Computed values

Within GGA-PBE, Al incorporated on the Zn sublattice in ZnLi6O4 [P42/nmc, tetragonal] (site fraction 1/4) is found to have a unit-cell parameter a of 6.586 Å, a lattice parameter c of 4.701 Å, a ⟨d⟩ from the doped site to its 4 NNs of 1.823 Å and a ΔV_atom/V_atom of 0.985 %.
Within GLLB-SC, Sn3S5Se [Cm, monoclinic] (remark: doubtful) is found to have an orientationally averaged effective hole mass (harmonic average) of 0.673 m₀.
1T-PtSe2 [P-3m1, trigonal] was studied in GGA-PBE, where its near-Fermi-level density of states (DOS, window half-width ≈ 0.2 eV) equals 0.229 states/eV per atom and its average electron speed at the Fermi level equals 4.573 10⁵ m/s.
Within PBE+D3, a (11-20)-oriented surface of AlGa3As2Sb2 [P3m1, trigonal] (6.3 Å thick) is found to have an EA of 4.4 eV.
Al substituting for C in CSi7 [R3m] (1 in 4) was studied in GGA-PBEsol, where its substitutional energy equals -1.2 eV.
Within GGA-PBEsol, a (11-20)-oriented surface of Sn4GeSeTe4 [R3m, rhombohedral] (6.5 Å thick) is found to have a surface energy per unit area of 0.4 J/m^2.
The (10-11) surface of hexagonal diamond Si [P63/mmc] (10.3 Å film, hydrogen-capped) was studied in GGA-PBEsol, where its EA equals 3.9 eV.
A (11-20)-oriented surface of ZnCdSeTe [P3m1, trigonal] (8.5 Å thick) was studied in GGA-PBEsol, where its mean NN distance equals 2.522 Å, its slab thickness between the outermost nuclei equals 7.452 Å and its shortest interatomic distance equals 2.398 Å.